Simulation summary

Task: estimate the TASK result for interstitial Si near the interface of HfO2/SiO2 on Si(001) (2.6 Å into the amorphous SiO2 from interface 1, the upper (001) face of Si against SiO2, bonded to 2 O at charge +2, bonded to 1 O + 2 Si at charge -2) (remark: one site in one model; one charge is only metastable; includes a wider rearrangement of the stack; the defect moves or rebonds away from this site; the same calculation in HSE06 missed its lab check).
Answer: thermodynamic transition level ε(+1/0) relative to the Si valence band maximum -1.17 eV and thermodynamic transition level ε(0/-1) relative to the Si valence band maximum 1.30 eV

Task: estimate the HSE result for a silicon monovacancy near the interface of HfO2 with the (001) face of silicon (8.5 Å into the Si from interface 2, the lower (001) face of Si against HfO2, at a site bonded to 4 Si) (remark: one site in one model; a nearby site is lower; a lower state of another sort isn't counted; this method missed its lab check).
Answer: thermodynamic transition level ε(+1/0) relative to the Si valence band maximum 0.12 eV, trap level depth E_c − E_t for the +1/0 transition, relative to E_c of silicon 1.01 eV, ε(+1/0) − E_VBM, a-HfO2 2.89 eV, E_C − E_t (+1/0, a-HfO2) 2.67 eV, thermodynamic transition level ε(-1/-2) relative to the Si valence band maximum 1.07 eV and trap level depth E_c − E_t for the -1/-2 transition, relative to E_c of silicon 0.06 eV

Q: What does HSE give for H-decorated Pt_Si near the interface of SiO2 on Si(001), interface model 3 (3.4 Å from interface 1 on the Si side) (remark: one site in one model; the passivant doesn't stay bonded at the defect; not checked against measurements)?
A: The thermodynamic transition level ε(+1/0) relative to the Si valence band maximum is 0.31 eV and the thermodynamic transition level ε(0/-1) relative to the Si valence band maximum is 0.40 eV.

Q: What does HSE give for an N dangling bond (backed by two Si) with O in place of the N near the interface of Si2N2O on Si(001) (0.4 Å into the amorphous Si2N2O from interface 1) (remark: one site in one model; a metastable level; this method missed its lab check)?
A: The thermodynamic transition level ε(+2/+1) relative to the Si valence band maximum is 0.50 eV.

Q: What does TASK give for H interstitial close to the Si(111)/Si3N4 interface (on the a-Si3N4 side, 5.4 Å from interface 1, bonds: 1 N at charge +1, 1 Si at charge -1) (remark: one site in one model; its depth differs with its charge; the same calculation in HSE06 missed its lab check)?
A: The thermodynamic transition level ε(+1/-1) relative to the Si valence band maximum is 0.61 eV.